Simulation summary

With PBEsol on HSE06 geometries, we obtain for the N_O–N_O pair in rutile GeO2 (charge 0, spin 1, about C2h symmetry, nucleus: Ge with 5 O at 1.88 to 1.89 Å and 1 N at 1.94 Å, 1.94 Å from the atom with the most spin, mean of 2 alike) a ⁷³Ge NQCC (eQV_zz/h) of -15.0 MHz and a Voronoi atomic spin population ρ of -0.006 electrons.